Calculated properties

formula  symmetry  system  functional  remark  result
delta-molybdenum mononitride  P6$_{3}$mc, hexagonal  -3% axial strain along [1$\bar{1}$00] at fixed cross-section  PET-MAD-S 1.6 (machine-learned potential)  doubtful: the cells may differ in a second way, such as a distortion that only some of them made, so their differences needn't come from the stated change  strain-induced change in total energy 2.952 meV/atom; σ$_{uniaxial}$ (tensile > 0) -13.03 GPa
BaSrZr$_{2}$O$_{6}$  Pmm2, orthorhombic  uniaxial strain ε = -1.5% along [001]  DFT-PBEsol  -  strain-induced change in total energy 2.449 meV/atom; σ$_{uniaxial}$ (tensile > 0) -3.818 GPa
Mn6RuPd  P-6m2  +1.5% biaxial strain in the (0001) plane, other dimensions held  MACE-MPA-0 (machine-learned potential)  -  strain-induced change in total energy 4.031 meV/atom; mean in-plane stress σ$_{∥}$ (positive = tensile) 3.303 GPa
Nb$_{2}$O$_{5}$ (diniobium pentoxide)  Pmmn, orthorhombic  under biaxial strain of -1% in the (010) plane  DFT-PBEsol  -  strain-induced change in total energy 2.539 meV/atom; mean in-plane stress σ$_{∥}$ (positive = tensile) -2.707 GPa
ordered RuGe$_{0.25}$Si$_{0.75}$  R3, rhombohedral  under biaxial strain of +3% in the (11$\bar{2}$0) plane  DFT-PBE  -  strain-induced change in total energy 26.49 meV/atom; mean in-plane stress σ$_{∥}$ (positive = tensile) 10.00 GPa
ordered SnS$_{0.5}$Se$_{0.5}$  P4/mmm, tetragonal  uniaxial strain ε = +1.6% along [100]  DFT-PBE  -  strain-induced change in total energy 1.219 meV/atom; σ$_{uniaxial}$ (tensile > 0) 0.777 GPa
Na$_{7}$LiB$_{4}$O$_{10}$  P1, triclinic  under biaxial strain of -2% in the (001) plane  SevenNet-l3i5 (machine-learned potential)  -  strain-induced change in total energy 1.813 meV/atom; mean in-plane stress σ$_{∥}$ (positive = tensile) -1.280 GPa
In$_{3}$P$_{2}$Sb  P3m1, trigonal  (0001) biaxial strain, ε$_{∥}$ = +2%, ε$_{⊥}$ = 0  DFT (LDA)  -  strain-induced change in total energy 9.530 meV/atom; mean in-plane stress σ$_{∥}$ (positive = tensile) 2.615 GPa
cubic strontium titanium trioxide  -  (001) biaxial strain, ε$_{∥}$ = +2%, ε$_{⊥}$ = 0  rigid-ion Morse (force field)  -  strain-induced change in total energy 10.69 meV/atom; mean in-plane stress σ$_{∥}$ (positive = tensile) 6.712 GPa
LiAg$_{7}$  Fm$\bar{3}$m, cubic  +4.5% [001]/[110] shear strain  DFT (LDA)  -  strain-induced change in total energy 5.952 meV/atom; shear component of the stress tensor 2.752 GPa
CdTiCl$_{6}$  -  sheet, biaxially strained in plane by +0.8%  PET-OMat-S (machine-learned potential)  -  strain-induced change in total energy 0.426 meV/atom; average in-plane stress (tensile positive) 0.180 N/m
ordered Ge$_{0.5}$Si$_{0.5}$O$_{2}$  Cc, monoclinic  under biaxial strain of -1.6% in the (001) plane  PET-MAD-S 1.6 (machine-learned potential)  -  strain-induced change in total energy 1.694 meV/atom; mean in-plane stress σ$_{∥}$ (positive = tensile) -1.107 GPa
BaSrHfTiO6  Cm  +1% uniaxial strain along [001]  DFT-r2SCAN  -  strain-induced change in total energy 1.024 meV/atom; σ$_{uniaxial}$ (tensile > 0) 2.708 GPa
ordered Mg$_{0.5}$Zn$_{0.5}$O  R3m, rhombohedral  (0001) biaxial strain, ε$_{∥}$ = +2.4%, ε$_{⊥}$ = 0  rigid-ion Morse (force field)  -  strain-induced change in total energy 12.59 meV/atom; mean in-plane stress σ$_{∥}$ (positive = tensile) 6.694 GPa
PbSnSTe  Pmm2  +1% biaxial strain in the (001) plane, other dimensions held  SevenNet-l3i5 (machine-learned potential)  -  strain-induced change in total energy 1.454 meV/atom; mean in-plane stress σ$_{∥}$ (positive = tensile) 0.712 GPa
ZrTaC$_{2}$  P4/mmm, tetragonal  under biaxial strain of +1.6% in the (001) plane  PET-MAD-S 1.6 (machine-learned potential)  -  strain-induced change in total energy 10.94 meV/atom; mean in-plane stress σ$_{∥}$ (positive = tensile) 8.755 GPa
Cu$_{4}$Zn$_{4}$AsP$_{3}$  P$\bar{4}$3m, cubic  under biaxial strain of -3% in the (001) plane  PET-OMAD-S (machine-learned potential)  -  strain-induced change in total energy 6.172 meV/atom; mean in-plane stress σ$_{∥}$ (positive = tensile) -2.463 GPa
ordered Ge$_{0.75}$Si$_{0.25}$O$_{2}$  R$\bar{3}$, rhombohedral  under biaxial strain of -1% in the (10$\bar{1}$0) plane  DFT-PBEsol  -  strain-induced change in total energy 3.235 meV/atom; mean in-plane stress σ$_{∥}$ (positive = tensile) -6.017 GPa
monoclinic WO3  P21/c  -1.6% uniaxial strain along [001]  SevenNet-0 (machine-learned potential)  doubtful  strain-induced change in total energy 1.526 meV/atom; σ$_{uniaxial}$ (tensile > 0) -1.951 GPa
InGaS2  -  sheet, -2% biaxial strain in its plane  DFT-PBE  -  strain-induced change in total energy 7.573 meV/atom; average in-plane stress (tensile positive) -1.870 N/m
GaP  R-3m  -2.4% biaxial strain in the (10-10) plane, other dimensions held  CHGNet 0.3.0 (machine-learned potential)  -  strain-induced change in total energy 10.87 meV/atom; mean in-plane stress σ$_{∥}$ (positive = tensile) -3.626 GPa
β-FeP4  C2/c  -3% biaxial strain in the (001) plane  PET-OMat-S (machine-learned potential)  -  strain-induced change in total energy 30.60 meV/atom; mean in-plane stress σ$_{∥}$ (positive = tensile) -12.11 GPa
Ti$_{2}$TaMo$_{3}$  Cmmm, orthorhombic  under biaxial strain of +2% in the (001) plane  PET-OMAD-S (machine-learned potential)  -  strain-induced change in total energy 7.413 meV/atom; mean in-plane stress σ$_{∥}$ (positive = tensile) 3.841 GPa
MgCoNi2C  P4/mmm  +3% shear strain between [100] and [001]  SevenNet-0 (machine-learned potential)  -  strain-induced change in total energy 0.684 meV/atom; shear component of the stress tensor 0.668 GPa